Computed values

r2SCAN on r2SCAN+rVV10 geometries predicts that the 8-cation-layer unsupported (100) slab of anatase TiO2 (space group I41/amd) (2×1 cell, 2 × (O → 2 Cl) on each face, 72 Å² cell) (remark: not checked against measurements) has an E_surf (mean of both faces, relative to the crystal and free HCl and H2O at 0 K) of 0.29 J/m2, a reaction energy ΔEr of the pristine film with HCl, releasing H2O, per O replaced by 2 Cl (negative if favourable) of -1.116 eV and a magnitude of the vacuum-level step across the film of 0.00 eV.

r2SCAN on r2SCAN+rVV10 geometries predicts that a free-standing (110) film of 8 cation layers cut from monoclinic (P21/c) Hf0.5Zr0.5O2 (Hf and Zr in alternate planes, with 3 HF taken up on each face per 38 Å² cell) (remark: not checked against measurements) has an E_surf (mean of both faces, relative to the crystal and free HF at 0 K) of -0.97 J/m2, an E − E_ref (ref.: bulk monoclinic P21/c with isolated HF at 0 K) of -289.5 meV per cation, a bulk energy difference ΔE, parent phase minus monoclinic (P21/c) phase of 0.3 meV per cation and a ΔE per adsorbed HF with respect to the clean film (negative when adsorption is favored) of -2.025 eV.